Calculated properties

nitrogen vacancy (V_N) in the vicinity of the Si3N4/GaN(1-100) interface, 0.5 Å into the GaN from interface 2, at a site bonded to 3 Ga + 1 Si, Fermi level at the VBM of GaN, against N2 molecules by r2SCAN (remark: one site in one model; includes a wider rearrangement of the stack; not converged with the cell's size; not checked against measurements) → E^f (q = +3) 1.07 eV, E^f (q = +2) 2.23 eV
bare m-HfO2(001) surface, Cl atom (bonded to Ti; one of 2 alike) of intact adsorbed TiCl4, coverage 0.95 per nm² by HSE06 ΔSCF on r2SCAN+rVV10 geometries (remark: not checked against measurements; the surface is metastable, as it has a lower form; at best metastable, as a reacted form is lower) → EB(Cl 2p3/2) − EB(Cl 2p3/2, Cl bonded to Ti in TiCl4 gas) -1.54 eV
F at the coincidence interface of Ru(0001) with β-Si3N4(0001), one solute atom per 1.58 nm², matched at 25:3 surface cells, rotated by 30°, Si3N4 strained by 2.6% and 2.6% by r2SCAN (remark: this method missed its lab check; an idealized interface, with no sites tried inside the Si3N4; the fracture surfaces are metastable; includes a transfer of charge that parted faces wouldn't have) → Rice-Wang embrittlement energy per solute atom, signed negative for embrittlers and positive for cohesion enhancers, solute ending up on the Si3N4 fracture surface -2.25 eV, ΔW_sep/A, solute on the Si3N4 fracture surface -0.23 J m⁻²
O interstitial in amorphous In-Ga-Zn-O (In:Ga:Zn = 2:3:1), at a site where it rests at charge 0 as a peroxide ion, with O bonded to Ga at 1.90 Å, In at 2.16 Å, and O bonded to Ga at 1.94 Å, Zn at 2.18 Å, Fermi level at the conduction band minimum, against ½O2 by HSE06 (relaxed in HSE06) (remark: a learned potential made the glass; not checked against measurements, and a related check on crystals missed; one site in one model; includes a lasting rearrangement of the glass) → defect formation energy E^f[X^q] for q = -1 -0.14 eV, defect formation energy E^f[X^q] for q = -2 -1.87 eV
third transition state in the aqueous cleavage of the Si-Si bond of SiF3-SiH2CH3 (a cluster model of carbon-doped silicon) by HF2⁻, 3 further explicit waters, etchant at 1 mol/L, associative path; at this point: Si-Si breaks and 2 H transfers by B3LYP-D4/C-PCM → distance between the central Si and the leaving Si 3.023 angstrom, imaginary frequency magnitude 387 cm^-1
Si(100) 2×1 with both atoms of every dimer bearing one H, etch step (*Si)SiCl3 + Cl(g) → *Si• + SiCl4(g) (Cl• breaking the last Si-Si back bond; once the site has reacted with 2 HCl), 1.18 nm² cell by transition-state theory on r2SCAN+rVV10 (remark: this method missed its lab check on barriers; a barrierless path may exist; semilocal DFT tends to lower or remove radicals' barriers; the path was followed in a higher electronic state) → log10 of the unimolecular rate constant in s⁻¹ at 25 °C, adsorbed state to transition state 7.8, log10 of the unimolecular rate constant in s⁻¹ at 250 °C, adsorbed state to transition state 9.7, log10 of the unimolecular rate constant in s⁻¹ at 600 °C, adsorbed state to transition state 10.7
the gas-phase protolysis TaH3Cp2 + CH3C(O)OH → TaH3(CH3C(O)O)Cp + CpH by transition-state theory with Eckart tunneling on ωB97M-V//ωB97X-D3(BJ) (remark: this method missed its lab check on rates; part of the path wasn't followed, so the barrier may be higher) → log₁₀ reaction probability per collision (100 °C, high-pressure limit) -26.2, log₁₀ reaction probability per collision (200 °C, high-pressure limit) -21.9, log₁₀ reaction probability per collision (300 °C, high-pressure limit) -19.0, log₁₀ reaction probability per collision (400 °C, high-pressure limit) -16.9
clean wurtzite ZnO(10-10), surface Zn atom (bonded to 3 O, and to F of the adsorbate; 0.1 Å above the adsorbate-free surface's top heavy atom; one of 2 alike) beside the adsorbed product of the step WF6 → WF5* + F*, coverage 0.75 per nm² by r2SCAN+rVV10 (remark: the product may have lower forms) → shortest Zn-O bond distance 1.95 angstrom, maximum Zn–O bond length 2.12 angstrom, Zn–F bond length to the adsorbate 1.90 angstrom